Calculations on Ti2CrGa2 in P4/mbm, tetragonal with r2SCAN yield a computed VBM–CBM gap of 0.00 eV.

With PBEsol, we obtain for LaIrBiO6 in P-31c, trigonal a mean atomic volume of 14.6 Å^3/atom.